DFT results

Formula; Case; Functional; Remark; Energy cost of releasing the etch product from the surface into the gas phase [eV]
sixfold-coordinated site on the α-AlF3 (01-12) surface; reaction Al(CF3COO)3* → Al vacancy + Al(CF3COO)3(g) at a top Al atom (originally bonded to 6 F), 1.92 nm² supercell; rev-vdW-DF2//r2SCAN+rVV10; "not checked against measurements; a state may be metastable"; 4.77
m-ZrO2(-111) fluorinated to 18.0 F per nm²; "reaction Zr(PEt3)2* + 4 F* → Zr vacancy + ZrF4(PEt3)2(g) at a top Zr atom (originally bonded to 6 F; already out on the surface, 6.4 Å from its lattice site), 1.33 nm² supercell with the surface rebuilt"; ωB97M-V//r2SCAN+rVV10; "not checked against measurements; crowded by its periodic images; the surface has many rebuilt forms, and lower ones may exist; the surface is metastable, as it has a lower form"; 4.31
five-coordinate site of ScF3(100); reaction Sc(SCH3)2* + F* → Sc vacancy + ScF(SCH3)2(g) at a top Sc atom (originally bonded to 5 F), 1.62 nm² supercell; r2SCAN+rVV10; "not checked against measurements; a state may be metastable; includes a rearrangement of the surface; the vacancy's form may be peculiar to r2SCAN+rVV10"; 5.93
fluorinated rutile SnO2(110), with 9.3 F per nm²; reaction Sn(CF3COO)4* → Sn vacancy + Sn(CF3COO)4(g) at a top Sn atom (originally bonded to 5 O and 1 F), 1.29 nm² cell; ωB97M-V//r2SCAN+rVV10; "not checked against measurements; a state may be metastable; sensitive to the slab's thickness"; 3.66
fluorinated bixbyite Y2O3(111), with 3.1 F per nm²; reaction Y(HCOO)3* → Y vacancy + Y(HCOO)3(g) at a top Y atom (originally bonded to 3 O and 3 F), 1.94 nm² cell; rev-vdW-DF2//r2SCAN+rVV10; "not checked against measurements; a state may be metastable"; 6.82